Simulation summary

Th3Si2S (Immm) by r2SCAN → bulk elastic modulus 98 GPa
ZnNiO2 (R-3m) by r2SCAN+U → bulk elastic modulus 202 GPa
CeIrGeO (P4/nmm) by r2SCAN → bulk elastic modulus 96 GPa
ZrRh7 (Fm-3m) by r2SCAN → bulk elastic modulus 252 GPa
Fe5Ga3 (Cmmm) by r2SCAN → bulk elastic modulus 145 GPa
NaScSi2O6 pyroxene by r2SCAN → bulk elastic modulus 112 GPa
In2Te (P-3m1) by r2SCAN+rVV10 → bulk elastic modulus 25 GPa
Tm3Pd2Hg3 (P-62m) by r2SCAN → bulk elastic modulus 87 GPa
KNaPrNbO5 (P4/nmm) by r2SCAN → bulk elastic modulus 82 GPa
TiV2C3 (C2/m) by r2SCAN → bulk elastic modulus 302 GPa
Lu2Si2O7 (P43212) by r2SCAN → bulk elastic modulus 171 GPa
YCd2Sn (P4/mmm) by r2SCAN → bulk elastic modulus 65 GPa
weberite-type La3NbO7 (Pnma) by r2SCAN → bulk elastic modulus 111 GPa
LaTa2O6 (C2/m) by r2SCAN → bulk elastic modulus 141 GPa
RhAl31Sb8As24 (R3m) by r2SCAN+rVV10 → bulk elastic modulus 71 GPa
LaPO (P21/m) by r2SCAN → bulk elastic modulus 77 GPa
LuNiRu (Imma) by r2SCAN → bulk elastic modulus 166 GPa
Rb2Ca2Si2O7 (P-31m) by r2SCAN+rVV10 → bulk elastic modulus 106 GPa
Mg2IrAg (P4/mmm) by r2SCAN+rVV10 → bulk elastic modulus 102 GPa
Y2Cu2Ag (Cmmm) by r2SCAN+rVV10 → bulk elastic modulus 80 GPa
Bi24NbSb7Te48 (P1) by r2SCAN+rVV10 → bulk elastic modulus 25 GPa
ZrRuTe (F-43m) by r2SCAN → bulk elastic modulus 151 GPa
Ta4Nb3Co6 (R-3m) by r2SCAN → bulk elastic modulus 185 GPa
BaBi2O4 (C2/m) by r2SCAN+rVV10 → bulk elastic modulus 29 GPa
AlV3O9 (C2/c) by r2SCAN+rVV10 → bulk elastic modulus 49 GPa
Ag7CuCr8Hf8S32 (Fmm2) by r2SCAN → bulk elastic modulus 83 GPa
NiPt3 (R-3m) by r2SCAN → bulk elastic modulus 244 GPa
CdGa2GeN4 (I-42m) by r2SCAN → bulk elastic modulus 180 GPa
Cd2Ta2O7 (Fd-3m) by r2SCAN → bulk elastic modulus 174 GPa
BiZr2O2 (I4/mmm) by r2SCAN → bulk elastic modulus 142 GPa
Sc3ZrO (Pm-3m) by PBEsol → bulk elastic modulus 96 GPa
CaY2S4 (Pnma) by r2SCAN → bulk elastic modulus 61 GPa